{"formula": "α-cristobalite SiO₂(101) surface with 4.9 single silanol groups per nm²", "case": "band of the Si-O stretch of O bonded to La and Si (the higher in wavenumber of 2 such; one mode per cell) at the reacting site after the step La-O-H* + Hf(NMe2)4 → La-O-Hf(NMe2)3* + HNMe2 (earlier: LaCp3 binds at O-H and loses Cp as CpH, then H2O replaces the grafted group's Cp with OH, releasing CpH (twice)), 1.6 nm² supercell", "xc": "PBEsol", "remark": "not checked against measurements; another conformer than in r2SCAN+rVV10; other bonds also changed, which the equation doesn't show; the product may have lower forms; rough, from few k-points", "per-cell infrared absorption intensity summed over x and y in the surface plane [km/mol]": 520}
{"formula": "gas-phase formation of Al(CH₃)₂Br and CH₄ from Al(CH₃)₃ and HBr by protonolysis", "xc": "ωB97X-D3(BJ)", "entropy of the singlet transition state relative to the separated reactants at 298 K and 1 bar [J/(mol K)]": -141.4, "ZPE contribution to ΔH‡ relative to the separated reactants on the singlet surface [kJ/mol]": 3.4}
{"formula": "bare monoclinic ZrO2(-111)", "case": "surface O atom (bonded to 2 Zr, and to Mg of the adsorbate; level with the adsorbate-free surface's top heavy atom) beside intact adsorbed MgCp2, coverage 0.75 per nm²", "xc": "HSE06 ΔSCF on r²SCAN+rVV10 geometries", "remark": "its lab check passed, but had no case like this; partly dissociated, with a bond stretched by over 18%", "binding energy Eb of the oxygen 1s level with respect to the vacuum level of the surface without adsorbates (calibrated to one measured line) [eV]": 534.66, "binding energy offset of the oxygen 1s photoemission peak from the substrate's own peak [eV]": -0.52}
{"formula": "w-aluminum nitride", "case": "Al-site Mo, charge +1, spin 1, about C3v symmetry, nucleus: Al with 4 N at 1.86 to 1.92 Å, 3.0 Å from the atom with the most spin, mean of 3 alike", "xc": "PBEsol on HSE06 geometries", "²⁷Al CQ [MHz]": 5.89, "spin density integrated over the atom's Voronoi cell [electrons]": 0.013}
{"formula": "palladium monosilicide (PdSi)", "sg": "No. 62", "case": "free-standing wire, 0.73 nm across and running along [100],, Pd₈Si₈ per period, 16 atoms in total", "xc": "RPBE on rescaled r²SCAN geometries", "remark": "partly reconstructed from the ideal cut", "N(EF) [states/(eV atom)]": 0.591}
{"formula": "reactant complex of the gas-phase ligand exchange Hf(N(CH3)2)4 + Al(CH3)3 → Hf(N(CH3)2)3(CH3) + Al(N(CH3)2)(CH3)2", "case": "singlet spin state", "xc": "r²SCAN-D4//ωB97X-D3(BJ)", "remark": "not checked against measurements", "ΔH(298 K) relative to separated reactants [kJ/mol]": -116.6}
{"formula": "gas-phase dissociation CuCl(NMe3)⁻ (in loosely held pieces) → CuCl⁻ + NMe3", "xc": "ωB97M-V//ωB97X-D3(BJ)", "remark": "not checked against measurements; the ion is at best metastable; a dipole-bound anion wouldn't show in this basis", "fragmentation energy at 0 K [eV]": 0.20}
{"formula": "Hf₀.₅Zr₀.₅O₂ on SiO₂/Si(001)", "case": "O atom (bonded to 2 Si at 1.59 to 1.72 Å with an angle of 149°; 2.3 Å from the defect's centre; 1.4 Å into the amorphous SiO2 from the Si/SiO2 interface at the channel's lower face) at interstitial H (charge -1; 2.5 Å into the amorphous SiO2 from the SiO2/Hf0.5Zr0.5O2 interface nearest the channel's lower face) in a stack", "xc": "HSE06", "remark": "one small model of the interface; atoms move off their sites", "O IAO charge (ground state) [e]": -0.93}
{"formula": "cubic indium(III) oxide", "case": "In-site Ga complexed with In-site Ga, charge +1, spin 1/2, on the In site with 6 O at a mean 2.18 Å and the In site with 6 O at a mean 2.19 Å, about C1 symmetry, nucleus: In with 6 O at 2.13 to 2.27 Å, 4.78 Å from the atom with the most spin", "xc": "r²SCAN on HSE06 geometries", "spin density integrated over the atom's Voronoi cell [electrons]": 0.001}
{"formula": "zinc blende GaN with Be on 12.5% of the cation sites and Sn on 12.5% of the cation sites", "case": "stress-free, one quasi-random Ga36Be6Sn6N48 cell", "xc": "r²SCAN", "remark": "the same calculation in HSE06 missed its lab check", "theoretical energy band gap (counting any defect levels) [eV]": 1.8}
{"formula": "tantalum hemicarbide (Ta₂C)", "sg": "No. 164", "case": "Ga diffusion via vacancies, substitutional on the Ta site, paired with a Ta vacancy, chemical potentials limited by the elemental phases or spontaneous vacancy formation, competing compounds neglected", "xc": "optB86b-vdW on r²SCAN geometries", "remark": "the same calculation in r2SCAN missed its lab check; diffusion in real samples may be far faster", "activation energy of diffusion with equilibrium vacancies, Ta-rich [eV]": 8.22, "activation energy of diffusion with equilibrium vacancies, C-rich [eV]": 7.22}
{"formula": "CH₃C(CH₂)CH₂ on Al/Cu-terminated θ-CuAl₂(101)", "xc": "rev-vdW-DF2", "remark": "this method missed its lab check; the surface itself rearranges", "formation energy (reference species: CH₄(g), H₂(g)) [eV]": 3.06}
{"formula": "a-InGaZnO (In:Ga:Zn = 3:1:2)", "case": "O atom (bonded to 2 In and 2 Zn; 3.78 Å from the defect) at an O vacancy with one H 2.1 Å away (charge -1; as H on metal; the missing O was bonded to 3 In; the metals nearest to the vacant site are In at 1.8 Å, In at 2.1 Å, In at 2.5 Å, In at 3.7 Å and In at 3.7 Å)", "xc": "LAK on r²SCAN geometries", "remark": "such values missed their lab check; a learned potential made the glass; the structure isn't a minimum in HSE06; it may ionize in a larger cell; metals trap two of the electrons, and in HSE06 such forms are almost never as stable as charge +1", "¹⁷O quadrupole coupling C_Q (eQV_zz/h) [MHz]": 2.06}
{"formula": "solid Gd(C13H28N3)3 (C13H28N3 has SMILES CC(C)N=C([N-]C(C)C)N(C(C)C)C(C)C)", "case": "molecular solid, P21/c, 4 f.u. per primitive cell, assumed isostructural with the cerium analogue", "xc": "rev-vdW-DF2", "remark": "this method missed its lab check on differences between like compounds; this functional's sublimation energies depend on the pseudopotentials", "ΔE_sub (static, no vibrations) [kJ/mol]": 176.0, "sublimation enthalpy at 298 K, estimated as the static lattice energy magnitude minus 2RT [kJ/mol]": 171.1, "energy cost of breaking up the lattice into free molecules without geometry relaxation [kJ/mol]": 190.9, "negative of the monomer deformation energy in the crystal (−E_def) [kJ/mol]": -14.9}
{"formula": "4H-silicon carbide", "case": "Si-site Ti complexed with a vacant C site, most stable configuration of each charge state", "xc": "r²SCAN", "remark": "not checked against measurements", "min eig(Pij), elastic dipole tensor, q = +2, EF − E_VBM = 0 (positive for expansion) [eV]": -7.1, "middle eigenvalue of the elastic dipole tensor, charge state +2, EF at the valence band maximum (positive for lattice expansion) [eV]": 4.6, "maximum eigenvalue of the elastic dipole tensor Pij for q = +2 and EF = E_VBM (positive = expansive) [eV]": 10.4}
{"formula": "neodymium- and fluorine-doped TiO₂ anatase (1 Nd in place of titanium and 1 F in place of oxygen in 16 formula units)", "case": "minimum-energy configuration among those examined, symmetry P1, at zero applied stress, ideal anatase axes ordered a ≤ b", "xc": "PBEsol", "remark": "not checked against measurements; includes local shifts around the defects", "average a-axis polar displacement of titanium atoms [Å]": 0.007, "avg. Ti polar shift ∥ b [Å]": 0.011, "mean Ti polar displacement along the c axis [Å]": 0.023}